low-density a-InGaZnO4 model with ρ = 5.24 g·cm⁻³, In atom (bonded to 5 O; to 6 O without the defect; 2.34 Å from the defect) at an O vacancy (charge 0; the missing O was bonded to 2 In and 2 Zn; nearest metals In at 1.5 Å, Zn at 2.3 Å, In at 2.3 Å, Zn at 3.3 Å and Ga at 3.4 Å) / r2SCAN meta-GGA (remark: such values missed their lab check, which had only other elements; a learned potential made the glass) / quadrupole coupling C_Q of ¹¹⁵In -129 MHz / field-gradient asymmetry η 0.56